First-principles data

AM05 gives a neutral Ge vacancy (site 3 of 6) in SnGe6 (space group R-3m) (42-atom cell) a N(E) within ~0.4 eV of E_F of 0.178 states/eV per atom.